Computed values

When O on S's site next to W on Mo's site in 2H-MoS2 [P63/mmc] (2H polytype, at the measured lattice, charge 0, Cs symmetry, local vibrational mode: the highest of 3) is calculated with RPBE, the harmonic wavenumber is 535 cm-1.
We ran rev-vdW-DF2 on H2* → 2 H* on Rh(211) (remark: it probably has a faster way to split) and found that its H-H distance in the transition state (breaking bond) is 1.06 Å, its magnitude of the transition state's imaginary frequency (rigid slab) is 427 cm-1, its net Bader charge on the adsorbate in the transition state is -0.06 e and its zero-point correction to the forward barrier is -0.06 eV.
We ran PBEsol ΔSCF on r2SCAN+rVV10 geometries on a surface O atom (bonded to Si; accepting an H bond from N, accepting an H bond from O; 0.1 Å below the adsorbate-free surface's top heavy atom) beside reacted Sn(NMe2)4 (turned into C8H26N4Sn (with H2 from the slab, on O)) on α-quartz SiO2(0001) with 9.7 geminal silanols per nm² (coverage 0.70 per nm²) (remark: its lab check passed, but had no case like this; other products may be lower) and found that its core-level O 1s binding energy (from the vacuum level of the adsorbate-free surface, calibrated to one measured line) is 535.72 eV and its core-level O 1s binding-energy shift (relative to the substrate's own line) is -2.26 eV.
We ran r2SCAN+rVV10 on the perovskite modification of SrTiO3 ((110) film at 0% biaxial strain, space group R3c) (remark: not checked against measurements; its symmetry isn't settled) and found that its strain energy relative to the stress-free cell is 0.0 meV per formula unit and its mean in-plane stress (positive if tensile) is -0.1 GPa.
When the gas-phase reaction Al(CH3CH(CH3)O)I2 → Al(CH3CH(CH3)O)I + I is calculated with ωB97M-V//PBE0-D3(BJ) (remark: not checked against measurements), the reaction enthalpy at 298 K is 330.1 kJ/mol.
When the elementary step PF2* + * → PF* + F* on Ir(111) is calculated with rev-vdW-DF2 (remark: this method missed its lab check), the activation barrier from the adsorbed reactant is 0.98 eV.
When an H atom (neighbours Ga at 2.06 Å (which has 4 O); nearest O at 2.21 and 2.46 Å; H at 2.20 Å) with the most spin in its sphere at an O vacancy holding two H (charge +1; as two H on metals; the missing O was bonded to 1 In and 3 Ga; nearest metals Ga at 2.1 Å, Ga at 2.3 Å, In at 2.3 Å, Ga at 2.9 Å and In at 3.6 Å) in amorphous oxide of In and Ga in the atomic ratio 1:5 is calculated with HSE06 on r2SCAN geometries (remark: a learned potential made the glass; the structure isn't a minimum in HSE06; this form is never the stable one in HSE06), the net s spin on the atom (in its PAW sphere) is 0.319 electrons.
We ran HSE06 ΔSCF on r2SCAN+rVV10 geometries on a C atom (bonded to 2 H, N and C; one of 4 alike) of intact adsorbed Zr(NEtMe)4 on hydroxylated α-Al2O3(0001), with 15.3 bridging OH per nm² (coverage 0.73 per nm²) (remark: not checked against measurements) and found that its core-level C 1s binding-energy shift (relative to C bonded to 2 H, N and C in gaseous Zr(NEtMe)4) is -1.02 eV.
When CHNH2* → CNH2* + H* on the Sc/Si-terminated ScSi(010) surface (lattice constants c < a < b) is calculated with r2SCAN+rVV10//rev-vdW-DF2 (remark: the same calculation in rev-vdW-DF2 missed its lab check; the program warned about an electronic state), the activation barrier from the adsorbed reactant is 1.00 eV.
We ran a collision-limit estimate on PBE0-D3(BJ) with Lindemann falloff on the gas-phase reaction Ru(PhEt)(chd) → Ru(chd) + PhEt (PhEt: ethylbenzene, chd: 1,3-cyclohexadiene) (remark: not checked against measurements) and found that its log10 of an upper bound on the rate constant in s⁻¹ (300 °C, in 100 Pa of N2) is -7.5.
When zinc blende GaN with Gd on 41.7% of the cation sites (stress-free, one quasi-random Ga28Gd20N48 cell) is calculated with PBEsol (remark: not checked against measurements), the lattice constant a is 4.820 Å.
When an interstitial F atom beneath the θ-CuAl2(001) surface with Al termination (the most weakly bound atom of an adsorbed layer of 9.6 F atoms/nm² (7 per cell), with the others left on the surface, most stable site up to 2.15 Å deep) is calculated with BEEF-vdW on rescaled rev-vdW-DF2 geometries (remark: the same calculation in rev-vdW-DF2 missed its lab check on pure metals; the layer reconstructs the surface, and other reconstructions may be lower; a whole plane shifted sideways, so it may depend on the slab's size; metastable, as a structure with a displaced host atom lies lower), the energy relative to F on the surface is 1.06 eV.
We ran B3LYP-D4/C-PCM on the second intermediate in the aqueous cleavage of the Si-Si bond of Si(OH)2F-SiH3 (a cluster model of silicon) by HF2⁻ (3 further explicit waters, etchant at 1 mol/L, associative path; at this point: with the bond broken and a new group on the center) and found that its Si-Si distance (bond to the leaving group) is 4.107 Å.
We ran r2SCAN-D4/SMD//B3LYP-D4 on the aqueous oxidation of the Si-Ge bond of SiH(SiH3)2-GeH3 (a cluster model of SiGe) by peracetic acid (3 further explicit waters, etchant at 1 mol/L, one-step oxidation) (remark: this method missed its lab check; the change with temperature is unreliable; ωB97M-V's barriers for Ge and SiGe are far above those from measured etch rates) and found that its log10 of the Eyring rate per bond in s⁻¹ (80 °C, 1 mol/L of etchant) is -1.2.
We ran r2SCAN on an O atom (neighbours In at 2.15 Å (which has 5 O), In at 2.25 Å (6 O), In at 2.27 Å (6 O), In at 2.52 Å (6 O); 2.76 Å from the defect) at interstitial H (charge -1; as H on metal; nearest metals Zn at 1.7 Å, In at 1.9 Å, In at 3.0 Å, In at 3.3 Å and Ga at 3.4 Å) in amorphous In-Ga-Zn-O (In:Ga:Zn = 3:1:1) (remark: not checked against measurements; a learned potential made the glass; usually not the lowest form at this charge; without the cell's charged background, about 0.2 eV higher per unit of positive charge; with the core hole its sign may differ) and found that its initial-state O 1s binding-energy shift (relative to its element's mean in the defect-free film) is -0.61 eV and its initial-state O 1s binding-energy shift (relative to the same atom without the defect) is -0.49 eV.
When the gas-phase reaction P(iPr)3 → PH(iPr)2 + propene is calculated with transition-state theory on ωB97M(2)//PBE0-D3(BJ) (remark: not checked against measurements), the log10 of the high-pressure rate constant in s⁻¹ (200 °C) is -20.1, the log10 of the high-pressure rate constant in s⁻¹ (300 °C) is -14.2 and the log10 of the high-pressure rate constant in s⁻¹ (400 °C) is -10.1.